First-principles data

Crystal; Space group; System; Theory; Mean density of states in a window of roughly ±0.2 eV centred on EF [states/eV per atom]
Pt-Ni-Zn compound PtNiZn2; Pmmm, No. 47; (110) surface plane, 8.6 Å thick; r²SCAN; 0.379